Calculated properties

Compound, Case, Theory, Remark, Result
Si(111) with a monolayer of F (one on each outermost Si atom), "etch step (*Si)3SiF + H2O(g) → (*Si)2SiF(OH) + *SiH (H2O breaking the Si-Si back bond), 1.15 nm² slab model", r²SCAN+rVV10, not checked against measurements, adsorption energy before reaction (negative if bound) -0.29 eV; reaction energy (from the separated reactants to the product) -0.36 eV
amorphous SiO2 surface with a coverage of 4.1 OH/nm², "etch step (*O)SiF3 + COF2(g) → *OCOF + SiF4(g) (COF2 breaking the last Si-O back bond; once the site has reacted with 2 HF), reacting Si initially has nearest neighbors F at 1.56, 1.57 and 1.57 Å and O at 1.60 Å and loses its bond to the one at 1.60 Å, 1.45 nm² cell", HSE06-D3(BJ)//r²SCAN+rVV10, "not checked against measurements; one patch of a glass that a learned potential made; one site of one small amorphous model; the surface is metastable, as it has a lower form", "adsorption energy before reaction (negative if bound) -0.40 eV; reaction energy (from the separated reactants to the separated products) -0.14 eV; reaction energy (from the separated reactants to the separated products, at the best site found) -0.43 eV; reaction energy (from the separated reactants to the adsorbed products, before desorption) -0.42 eV"